Calculated properties

Crystal	Space group	System	Theory	Result
Sr2W2N5	C2/m	-	r²SCAN	atomic volume 15.6 A^3/atom
CsPt2P2	I4/mmm	-	r²SCAN	density ρ 7.90 g/cm3; ΔE vs. competing phases 128 meV/atom; cohesive energy (E_coh) 4.34 eV atom⁻¹; density of states at the Fermi level 0.40 per eV per atom
Y2CH	R-3m	(10-14) surface	PBEsol	WF 2.88 eV
BaCdAsF	P4/nmm, tetragonal	-	r2SCAN+rVV10	density ρ 6.21 g/cm3; ΔE vs. competing phases -31 meV/atom; cohesive energy (E_coh) 3.99 eV atom⁻¹
BaFe2O4	Cmc21	-	r2SCAN+U with independent particles and r2SCAN+U's gap, at 589 nm	double refraction at 589 nm (if that is longer than the direct-gap wavelength) 0.018; refractive index at 589 nm (for photon energies below the direct gap) 2.16
ZrI₂	R3m, rhombohedral	-	perturbation theory (r2SCAN)	high-frequency dielectric constant used as input to AMSET 11.4
(211)-oriented Y₂Ni₂In surface	P4/mbm, tetragonal	non-spin-polarized	r²SCAN	specific surface energy 1.25 J/m2
Y₆IrCd₅	Immm, orthorhombic	-	r²SCAN	atomic volume 24.8 A^3/atom
Zr₂TlC MAX phase	-	-	r²SCAN	K0 125 GPa
MgCd₂Se₃	Cmc2₁, orthorhombic	-	r²SCAN	density ρ 4.81 g/cm3; ΔE vs. competing phases 1 meV/atom; cohesive energy (E_coh) 2.91 eV atom⁻¹
Ta₅W₁₁	Pm, monoclinic	-	r²SCAN	G 123 GPa; Young modulus 322 GPa
Sc₃SiTe₂	Immm, orthorhombic	-	r2SCAN+rVV10	calculated band gap 0.00 eV
KBaAg₂Te₄	I4mm, tetragonal	-	r2SCAN+rVV10	variation of reflectance R with polarisation at 633 nm 33 points; CIELAB a* − b* 31.2
URuSi	Pnma, orthorhombic	-	r²SCAN	atomic volume 17.2 A^3/atom
(103)-oriented HfTaRe surface	Imma, orthorhombic	-	r²SCAN	WF 4.03 eV
Sr₃PuN₄	Fmm2, orthorhombic	-	r²SCAN	largest site-resolved magnetic moment 2.10 μB; magnetisation μ0M 0.17 T; energy by which FM order is favored over the best competing order 2 meV per magnetic atom